* orthorhombic Pr5P4S in Immm: PET-OMat-S (machine-learned potential) Voigt–Reuss–Hill shear modulus 47.21 GPa, modulus of elasticity (Hill average) 117.7 GPa, ν (Hill average) 0.247, polycrystalline longitudinal elastic wave velocity v_l 5.051 km/s, v_t (polycrystal) 2.929 km/s, θ_D from the mean sound velocity 326.8 K
* monoclinic TiSn2S2Te2Se2 in C2/m, biaxially strained by -3% in the (100) plane: HSE06+D3(BJ) near-Fermi-level density of states (DOS, window half-width ≈ 0.2 eV) 0.160 states/eV per atom
* tetragonal Ba2FeO5 in I4mm, ferromagnetic alignment: PBEsol atomic volume 15.8 Å^3/atom
* tetragonal Tl2NiCl5 in I4mm: mBJ calculated E_g 0.76 eV
* monoclinic ordered GeSSe0.5Te0.5 in Cm: r²SCAN+rVV10 near-Fermi-level density of states (DOS, window half-width ≈ 0.2 eV) 0.294 states/eV per atom
* orthorhombic zinc silicon diphosphide in Pna21, uniaxial strain ε = -1.5% along [100]: PBEsol 50th-percentile optical transition energy 4.288 eV, energy difference ΔE with respect to the unstrained lattice 1.997 meV per atom, uniaxial tensile stress (negative in compression) -2.205 GPa
* RuBi2 in Pnnm: LDA atomic volume 23.1 Å^3/atom
* orthorhombic Mo2AsN in Pmm2: PBEsol E_f -0.19 eV/atom
* monoclinic Fe2Pt2PdNi2 in C2/m, uniaxial strain ε = -0.5% along [001]: PET-OMat-S (machine-learned potential) atomic volume 12.8 Å^3/atom
* tetragonal CsFeSb in P4/nmm: PBEsol E_f -0.05 eV/atom
* triclinic HgGaAlSe3Te in P1: LDA (remark: doubtful: it includes the strain energy of another functional's geometry) E_f -0.49 eV/atom
* RuAl3 in P63/mmc, +1% biaxial strain in the (11-20) plane: PBEsol atomic volume 15.4 Å^3/atom
* orthorhombic PtAgCu2 in Pmm2: SevenNet-0 (machine-learned potential) E_f 0.02 eV/atom
* hexagonal Ti3Cu4SiGe in P-6: vdW-DF-C09 (remark: doubtful: it includes the strain energy of another functional's geometry) E_f -0.41 eV/atom
* cubic YScZnIn in F-43m: PBEsol near-Fermi-level density of states (DOS, window half-width ≈ 0.4 eV) 0.695 states/eV per atom
* cubic AuAl in P213: r2SCAN D_calc 11.24 g cm⁻³, ⟨d_NN⟩ 2.606 Å, a 5.096 Å, mean distance between the gold site and the 13 closest atoms 2.944 Å; vs experiment: AuAl (distorted MnP (B31) type, P21/m): density 11 g/cm³ (X-ray density, Guinier X-ray diffraction)